Simulation summary

| compound | space group | system | method | remark | result |
|---|---|---|---|---|---|
| Ba3Ti2S6 | I4/mmm | +0.5% biaxial strain in the (001) plane | DFT-PBEsol | - | average volume per atom 24.7 A^3/atom |
| pyrochlore-type indium disilicate | - | - | DFT-r2SCAN | - | ΔEf -2.40 eV per atom |
| PbSi6C | P3m1 | - | DFT-HSE06 | without LO-TO splitting | highest Γ-point phonon frequency 664 cm^-1 |
| Ba2 Hg1 P2 | No. 139 | - | PBEsol+D3 | - | c11 61.77 GPa; c12 29.32 GPa; c13 0.82 GPa; c33 67.49 GPa; c44 -1.51 GPa |
| Al1 Rh2 W1 | No. 139 | - | DFT (LDA) | doubtful: it includes the strain energy of another functional's geometry | ΔEf -0.41 eV per atom |
| Ga2 La1 Mg1 Ni2 | No. 164 | - | DFT-r2SCAN | - | crystallographic density Dx 6.454 g/cm³; average nearest-neighbor distance ⟨dNN⟩ 2.604 angstrom; unit cell dimension a 4.198 angstrom; c lattice constant 7.082 angstrom; average Ga-site bond length (4 nearest neighbors) 2.465 angstrom |
| LiBa2AgAs2 | P-6m2 | - | DFT (LDA) | - | average volume per atom 25.8 A^3/atom |
| NaAgPbCdCl6 | R3 | - | SOGGA | doubtful: it includes the strain energy of another functional's geometry | enthalpy of mixing ΔH_mix from the R3 end members Na2PbCdCl6 and Ag2PbCdCl6 0.420 meV/atom |
| Cd2 Hg3 Te5 | No. 160 | (0001)-plane biaxial strain: -3%, cell clamped out of plane | optB88-vdW | - | strain energy 19.32 meV/atom; average of the two in-plane principal stresses (tension taken as positive) -2.933 GPa |
| C5 Ge3 Ti2 | No. 156 | - | r²SCAN-L | - | computed VBM–CBM gap 1.09 eV |
| Ba1 Bi2 S5 Sr1 | No. 8 | - | DFT-PBEsol | - | directionally averaged hole effective mass (harmonic mean) 0.340 mₑ; isotropic shear modulus μ (Hill approximation) 19.01 GPa; E_Hill 50.91 GPa; maximum phonon frequency at Γ (simulation cell) 271.0 cm^-1; enthalpy of mixing ΔH_mix from the C2/m end members Ba2Bi2S5 and Sr2Bi2S5 2.981 meV/atom; Hill-averaged Poisson ratio 0.339 |
| Ag1 Au1 Ni2 | No. 225 | - | BEEF-vdW | - | ΔEf 0.19 eV per atom |